First-principles data

Task: estimate the DD-PBE0 on HSE06 geometries result for a Cu interstitial defect neighboring a substitutional Ca impurity at the Hf site (Cu_i–Ca_Hf) in monoclinic hafnia (charge +2, spin 1/2, about C1 symmetry, nucleus: Hf with 7 O at 2.07 to 2.18 Å, 2.07 Å from the atom with the most spin).
Answer: N↑ − N↓ in the atom's Voronoi cell -0.018 electrons

Task: estimate the hybrid DFT (HSE06) result for Cl on C's site next to vanadium (V, which isn't a vacancy) on Si's site in 4H-SiC (P63mc) (4H polytype, charge -1, spin 3/2, on the hexagonal site of C and the hexagonal site of Si, about Cs symmetry, nucleus: V with 3 C at 1.99 to 2.00 Å and 1 Cl at 2.34 Å, part of the defect and with the most spin).
Answer: N↑ − N↓ in the atom's Voronoi cell 2.364 electrons, spin-up minus spin-down s occupation in the atom's PAW sphere 0.040 electrons, p contribution to the site's PAW-sphere spin magnetisation 0.023 electrons and d-orbital spin population in the atom's PAW sphere 2.170 electrons